Computed values

amorphous SiO2 with 4.1 OH/nm², reaction O-H* + Mn(iPr-amd)2 → O-Mn(iPr-amd)* + HiPr-amd (Mn(iPr-amd)2 = bis(N,N'-diisopropylacetamidinato)manganese) at a full inhibitor layer of (dimethylamino)trimethylsilane (bound by SiMe3(NMe2) + H* → SiC3H9* + C2H7N; 2.8 per nm²), cell footprint 1.45 nm²
functional: r²SCAN+rVV10
remark: one patch of a glass that a learned potential made; the slab has a lower form
net Bader charge of the reacting O atom at the TS: -1.54 e
net Bader charge of the reacting H atom at the TS: 0.57 e
net Bader charge of the reacting Mn atom at the TS: 1.44 e
net Bader charge of the reacting N atom at the TS: -1.24 e

amorphous HfO2 with 6.7 OH per nm², reaction O-H* + Hf(NMe2)4 → O-Hf(NMe2)3* + HNMe2 (Hf(NMe2)4 = tetrakis(dimethylamido)hafnium) at a full inhibitor layer of (3-aminopropyl)triethoxysilane (bound by APTES + H* → SiC7H18NO2* + C2H6O; 1.7 per nm²), less one molecule per cell,, 1.19 nm² cell
functional: r²SCAN+rVV10
remark: one patch of a glass that a learned potential made; the reference layer relaxed to a lower form
net Bader charge of the reacting O atom at the TS: -1.33 e
net Bader charge of the reacting H atom at the TS: 0.56 e
net Bader charge of the reacting Hf atom at the TS: 2.49 e
net Bader charge of the reacting N atom at the TS: -1.24 e